| formula | space group | functional | remark | result | measured |
|---|---|---|---|---|---|
| FeUO<sub>4</sub> (iron uranate) | Pna2<sub>1</sub> | r²SCAN+U | the magnetic order is undecided | largest local moment 3.43 μ_B; μ_0M_s 0.00 T; energy of the lowest non-ferromagnetic order relative to the ferromagnetic state -1 meV per magnetic atom | - |
| Na<sub>2</sub>CoGeO<sub>4</sub> | Pc | r2SCAN | - | largest local moment 2.43 μ_B; μ_0M_s 0.33 T; energy of the lowest non-ferromagnetic order relative to the ferromagnetic state 1 meV per magnetic atom | Na2CoGeO4 (phase not stated): ordered moment = 3 μB (for Co, 1.2 K) |
| Li5N2 | I41/amd | r2SCAN | - | largest local moment 0.38 μ_B; μ_0M_s 0.15 T; abs((N_↑ − N_↓)/(N_↑ + N_↓)) at E<sub>F</sub> 100 %; energy of the lowest non-ferromagnetic order relative to the ferromagnetic state 28 meV per magnetic atom | - |
| Mn<sub>3</sub>Se<sub>4</sub> | Fd-3m | r2SCAN | - | largest local moment 4.21 μ_B; μ_0M_s 0.97 T; abs((N_↑ − N_↓)/(N_↑ + N_↓)) at E<sub>F</sub> 100 %; energy of the lowest non-ferromagnetic order relative to the ferromagnetic state 18 meV per magnetic atom | - |